DFT results

Task: estimate the rev-vdW-DF2 result for Rb₂HgF₄ (space group I4/mmm).
Answer: volume 20.9 Å³/atom